First-principles data

Compound; Symmetry; Case; Method; Remark; Result
NiAl; Pm-3m; Fe on Al's site, rich limits set by the pure elements or spontaneous vacancies, ignoring other compounds; PBEsol on r2SCAN geometries; not checked against measurements; "solution energy of Fe under Ni-rich conditions, relative to bulk Fe 0.20 eV; solution energy of Fe under Al-rich conditions, relative to bulk Fe 1.32 eV"
amorphous SiO2 (densified); -; one He atom, site of lowest insertion energy in one supercell, nearest atom of the unperturbed glass 3.01 Å from its center, tightest contact He–O 3.01 Å; PBE0-D3(BJ) on r2SCAN+rVV10 geometries; "not checked against measurements; the glass is a bond-switching model"; energy of solution from the gas phase (negative if energetically favourable) -0.05 eV
Ti2N (dititanium nitride); P4_2/mnm; manganese interstitial (Mn_i); optB86b-vdW on r2SCAN geometries; not checked against measurements; heat of solution of Mn from bulk manganese 3.48 eV
a-HfO2; -; one Kr atom, site of lowest insertion energy in one supercell, nearest atom of the unperturbed glass 0.72 Å from its center, tightest contact Kr–O 2.62 Å; r2SCAN+rVV10; "not checked against measurements; a learned potential made the glass; bonds of the glass change"; "energy of solution from the gas phase (negative if energetically favourable) 2.06 eV; ZPE correction to the solution energy 0.02 eV"
Zn_i in amorphous Al2SiO5; -; charge q = +2, E_F − E_VBM = E_g/2, mean of the per-cell minimum-energy sites; r²SCAN; "not checked against measurements; a learned potential made the glass"; "heat of solution relative to bulk Zn 0.72 eV; insertion energy relative to an isolated Zn atom -0.75 eV"
amorphous SiCN:H with a hydrogen content of 39 at.% (simulation cell Si36N22C28H54); -; one CO2 molecule, site of lowest insertion energy in one supercell, nearest atom of the unperturbed glass 1.87 Å from its center, tightest contact O–H 2.57 Å; rev-vdW-DF2 on r2SCAN+rVV10 geometries; "not checked against measurements; the glass is a bond-switching model; for the intact gas, which may also react with the glass"; energy of solution from the gas phase (negative if energetically favourable) -0.30 eV
Si44N62H26 supercell representing amorphous SiN:H with 20 at% H; -; one Xe atom, site of lowest insertion energy in one supercell, nearest atom of the unperturbed glass 2.13 Å from its center, tightest contact Xe–H 2.40 Å; r2SCAN on r2SCAN+rVV10 geometries; "not checked against measurements; the glass is a bond-switching model"; energy of solution from the gas phase (negative if energetically favourable) 1.79 eV
V2N (divanadium nitride); P-31m; tungsten interstitial (W_i); RPBE on r2SCAN geometries; "not checked against measurements; it pushes an atom of V off its site"; heat of solution of W from bulk tungsten 6.27 eV
amorphous HfSiO4; -; one triplet O2 molecule, at one cell's lowest site, centred 3.04 Å from the nearest atom of the undisturbed glass, closest contact O to O 2.94 Å; r2SCAN+rVV10; "not checked against measurements; a learned potential made the glass; the search can miss sites where the gas takes an electron or reacts"; "energy of solution from the gas phase (negative if energetically favourable) -0.35 eV; ZPE correction to the solution energy 0.02 eV"
Al_i in amorphous CaMgSi2O6; -; charge q = +1, E_F − E_VBM = E_g/2, mean of the per-cell minimum-energy sites; HSE06 on r2SCAN geometries; "not checked against measurements; a learned potential made the glass"; insertion energy relative to an isolated Al atom -4.58 eV
an extra Mg atom in amorphous SiO2; -; charge +2, Fermi level at mid-gap, mean over cells' lowest sites; HSE06 on r2SCAN geometries; "not checked against measurements; a learned potential made the glass"; insertion energy relative to an isolated Mg atom -1.99 eV
an extra Rh atom in amorphous Si3N4; -; charge +2, Fermi level at mid-gap, mean over cells' lowest sites; PBEsol on r2SCAN geometries; "not checked against measurements; a learned potential made the glass; the guest binds to a flaw of the glass in some cells"; "heat of solution relative to bulk Rh 3.34 eV; insertion energy relative to an isolated Rh atom -3.34 eV"
Sb_i in amorphous Al2O3; -; charge q = +4, E_F − E_VBM = E_g/2, mean of the per-cell minimum-energy sites; DD-PBE0 on r2SCAN geometries; "not checked against measurements; a learned potential made the glass; charge or spin leaves the guest in some cells; an electronic state is unsure"; insertion energy relative to an isolated Sb atom 2.23 eV
CuAl2; I4/mcm; Fe on Al's site, rich limits set by the pure elements or spontaneous vacancies, ignoring other compounds; PBEsol on r2SCAN geometries; not checked against measurements; "solution energy of Fe under Cu-rich conditions, relative to bulk Fe 0.68 eV; solution energy of Fe under Al-rich conditions, relative to bulk Fe 0.94 eV"
interstitial K in organosilicate glass (SiCOH) with a methyl-to-Si ratio of 1; -; charge q = +1, E_F − E_VBM = E_g/2, mean of the per-cell minimum-energy sites; HSE06 on r2SCAN geometries; "not checked against measurements; the glass is a bond-switching model"; insertion energy relative to an isolated K atom -2.21 eV
one extra Mg atom in porous carbon-doped silicon oxide (SiCOH) with two methyl groups for each three Si; -; charge q = +1, E_F − E_VBM = E_g/2, mean of the per-cell minimum-energy sites; r²SCAN; "not checked against measurements; the glass is a bond-switching model"; "heat of solution relative to bulk Mg 0.98 eV; insertion energy relative to an isolated Mg atom -0.73 eV"
Al_i in amorphous WSi2; -; initially placed in the largest voids and relaxed, averaged over sites; RPBE on r2SCAN geometries; "not checked against measurements; a learned potential made the glass"; heat of solution relative to bulk Al -0.15 eV
TiN (titanium mononitride); Fm-3m; silicon interstitial (Si_i); RPBE on r2SCAN geometries; not checked against measurements; heat of solution of Si from bulk silicon 7.71 eV
Ru_i in amorphous Al2SiO5; -; charge q = +3, E_F − E_VBM = E_g/2, mean of the per-cell minimum-energy sites; r²SCAN; "not checked against measurements; a learned potential made the glass"; "heat of solution relative to bulk Ru 5.98 eV; insertion energy relative to an isolated Ru atom -0.29 eV"
organosilicate glass (SiCOH) with CH2 as a quarter of its bridges (modelled as Si32C16O48H32); -; one CH4 molecule, at one cell's lowest site, centred 2.5 Å from the nearest atom of the undisturbed glass, closest contact H to H 2.32 Å; r2SCAN+rVV10; "not checked against measurements; the glass is a bond-switching model"; "energy of solution from the gas phase (negative if energetically favourable) -0.30 eV; ZPE correction to the solution energy 0.05 eV"
NbC (niobium monocarbide); Fm-3m; ruthenium interstitial (Ru_i); RPBE on r2SCAN geometries; "not checked against measurements; the ideal crystal is unstable in this method"; heat of solution of Ru from bulk ruthenium 7.51 eV
TiAl3 (titanium trialuminide); I4/mmm; one B atom captured by the Ti monovacancy, B next to 5 Al and 3 Ti, host Al displaced off the lattice sites, including the vacancy's formation, B taken from α-rhombohedral B, removed Ti referred to the pure element; r²SCAN; "not checked against measurements; a site further from the vacancy may bind it more"; energy of solution ΔE_sol (ZPE not included) 3.57 eV
Cu_i in amorphous Si2N2O; -; defect charge 0, energetically preferred site of each cell, arithmetic mean over cells; PBEsol on r2SCAN geometries; "not checked against measurements; a learned potential made the glass; charge or spin leaves the guest in some cells; an electronic state is unsure; the guest binds to a flaw of the glass in some cells"; "heat of solution relative to bulk Cu 2.01 eV; insertion energy relative to an isolated Cu atom -2.06 eV"
hydrogenated amorphous silicon carbide (a-SiC:H, 42 at.% H, Si40C44H60 cell); -; one H2O molecule, lowest-energy solute site in one amorphous cell, centred 2.12 Å from the nearest atom of the solute-free host, minimum solute–host separation r(H–H) = 1.82 Å; PBE0-D3(BJ) on r2SCAN+rVV10 geometries; "not checked against measurements; the glass is a bond-switching model"; energy of solution from the gas phase (negative if energetically favourable) -0.21 eV